Calculated properties

When the strontium calcium niobium oxide Sr3CaNb2O9 (P21/c) is calculated with DFT (r2SCAN), the E_f is -3.2 eV atom⁻¹.
We ran r2SCAN+rVV10 on the francium holmium silver bromide Fr2HoAgBr6 (Fm-3m) and found that its mean atomic volume is 35 Å^3/atom.
We ran DFT (r2SCAN) on Gd2W4O15 (P21/c) and found that its electron DOS mass mde is 5.5 m0, its NC (300 K) is 3.2e+20 cm^-3, its CB1–CB2 separation within the CBM spin channel is 0.00 eV, its effective mass of a hole (m*h) is 12 m0, its m*_DOS,h is 12 m0 and its hole effective density of states (Nv) at 300 K is 1e+21 cm^-3.
When the scandium tin bismuth oxide Sc4SnBiO (Cmcm) is calculated with DFT (r2SCAN), the shortest Sc–O bond length is 2.13 Å, the shortest Sc–Sn bond length is 2.94 Å and the shortest Sc–Bi bond length is 3.03 Å.
We ran DFT (r2SCAN) on the magnesium gallium silicide Mg6GaSi2 (Immm) and found that its real relative permittivity (n² − k²) at 633 nm is -13 and its optical dielectric constant (imaginary part, 633 nm) is 27.
When C14H15AlBCl4NO2 (P-1) is calculated with r2SCAN+rVV10, the conduction-band effective mass along b is 5.4 m0.
When LaPt2In2 intermetallic (P21/m) is calculated with DFT (r2SCAN), the La 5d PDOS per atom integrated over occupied states is 2.1, the occupied La 5d band center relative to the Fermi level is -2.93 eV, the La 4f PDOS per atom integrated over occupied states is 0.2, the occupied La 4f band center relative to the Fermi level is -2.15 eV, the Pt 5d PDOS per atom integrated over occupied states is 9.0 and the occupied Pt 5d band center relative to the Fermi level is -3.24 eV.
We ran DFT (r2SCAN) on Hf4CNS2 (P-3m1) and found that its CIE 1976 lightness is 78, its CIE a* is 0.00, its CIE b* is 6 and its C*ab is 6.